First-principles data

MoCp adsorbed on Mo(110) precovered with 10.7 O per nm², simulation cell of 1.12 nm² in the surface plane; RPBE//rev-vdW-DF2 (remark: the same calculation in rev-vdW-DF2 missed its lab check on clean surfaces; the layer has a lower arrangement that the search missed; it binds differently on the clean surface); adsorption energy penalty vs. the clean surface (positive = weaker binding) -0.16 eV
RuCp2 adsorbed on Ru(10-15) precovered with 1.8 (Cp) per nm², simulation cell of 1.69 nm² in the surface plane; rev-vdW-DF2 (remark: this method missed its lab check on clean surfaces; an adsorbed state may be short-lived; it binds differently on the clean surface); adsorption energy penalty vs. the clean surface (positive = weaker binding) 1.33 eV
H2 adsorbed on Rh(111) precovered with 11.9 O per nm², 1.01 nm² cell; r2SCAN+rVV10//rev-vdW-DF2 (remark: the same calculation in rev-vdW-DF2 missed its lab check on clean surfaces; it may split as it lands; the slab's lower magnetic state isn't used); adsorption energy penalty vs. the clean surface (positive = weaker binding) 0.35 eV
HCHO adsorbed on Ir(111) precovered with 3.9 CH per nm², 1.03 nm² cell; r2SCAN+rVV10//rev-vdW-DF2 (remark: the same calculation in rev-vdW-DF2 missed its lab check on clean surfaces; an adsorbed state may be short-lived); adsorption energy penalty vs. the clean surface (positive = weaker binding) 0.25 eV
Rh(acac)3 adsorbed on Si-terminated MnP-type RhSi(011) (axes b < a < c) precovered with 2.5 N(CH3)2 per nm², 1.58 nm² cell, acac: acetylacetonate; rev-vdW-DF2 (remark: this method missed its lab check on clean surfaces; it binds differently on the clean surface); adsorption energy penalty vs. the clean surface (positive = weaker binding) 0.59 eV
Co(cyclo[CCHCHCHCH])(CO)2 adsorbed on Si-terminated CoSi2(111) precovered with 1.3 Co(Cp) per nm², simulation cell of 1.49 nm² in the surface plane; optB88-vdW//rev-vdW-DF2 (remark: the same calculation in rev-vdW-DF2 missed its lab check on clean surfaces; an adsorbed state may be short-lived); adsorption energy penalty vs. the clean surface (positive = weaker binding) -0.09 eV
MoO2Cl2 adsorbed on Si-terminated tetragonal MoSi2(112) precovered with 8.1 Cl per nm², 1.24 nm² cell; RPBE//rev-vdW-DF2 (remark: the same calculation in rev-vdW-DF2 missed its lab check on clean surfaces; the surface itself rearranges; the layer rearranges into a higher form than its reference, and a lower one may exist; it may split as it lands; an adsorbed state may be short-lived; the layer has a lower arrangement that the search missed; may include a further rebuilding of the surface); adsorption energy penalty vs. the clean surface (positive = weaker binding) 3.07 eV
TiBr4 adsorbed on Si-terminated C54-TiSi2(111) precovered with 8.8 Si per nm², 1.36 nm² cell; r2SCAN+rVV10//rev-vdW-DF2 (remark: the same calculation in rev-vdW-DF2 missed its lab check on clean surfaces; an adsorbed state may be short-lived); adsorption energy penalty vs. the clean surface (positive = weaker binding) 0.29 eV
SiH2I2 on Ni/Si-terminated NiSi(111) with 2.6 preadsorbed Si atoms per nm², simulation cell of 1.16 nm² in the surface plane; r2SCAN+rVV10//rev-vdW-DF2 (remark: the same calculation in rev-vdW-DF2 missed its lab check on clean surfaces; an adsorbed state may be short-lived; it binds differently on the clean surface); adsorption energy penalty vs. the clean surface (positive = weaker binding) 0.12 eV
Al(CH3CH(CH2)CH3)3 adsorbed on Al/Ni-terminated NiAl(110) precovered with 1.8 (Cp) per nm², 1.64 nm² cell; optB88-vdW//rev-vdW-DF2 (remark: the same calculation in rev-vdW-DF2 missed its lab check on clean surfaces; an adsorbed state may be short-lived; it binds differently on the clean surface); adsorption energy penalty vs. the clean surface (positive = weaker binding) -0.01 eV
Cu(acac)2 adsorbed on Al-terminated θ-CuAl2(001) precovered with 5.5 C2H5 per nm², 1.83 nm² cell, acac: acetylacetonate; RPBE//rev-vdW-DF2 (remark: the same calculation in rev-vdW-DF2 missed its lab check on clean surfaces; the surface itself rearranges; it may split as it lands; a bond is so stretched that an adsorbate may be little more than its pieces; it binds differently on the clean surface); adsorption energy penalty vs. the clean surface (positive = weaker binding) 2.57 eV
Al(CH3)3F adsorbed on F-precovered (16.7 nm⁻²) Al-terminated RuAl(100), simulation cell of 1.07 nm² in the surface plane; r2SCAN+rVV10//rev-vdW-DF2 (remark: the same calculation in rev-vdW-DF2 missed its lab check on clean surfaces; the surface itself rearranges; an adsorbed state may be short-lived; the search may have missed a lower arrangement of the layer; it binds differently on the clean surface); adsorption energy penalty vs. the clean surface (positive = weaker binding) 2.68 eV
atomic Co adsorbed on Co/Si-terminated CoSi(100) precovered with 6.8 SiCl per nm², 1.17 nm² cell; r2SCAN+rVV10//rev-vdW-DF2 (remark: the same calculation in rev-vdW-DF2 missed its lab check on clean surfaces; the energy of spin polarization is rev-vdW-DF2's; the layer has a lower arrangement that the search missed; the slab's lower magnetic state isn't used); adsorption energy penalty vs. the clean surface (positive = weaker binding) -1.84 eV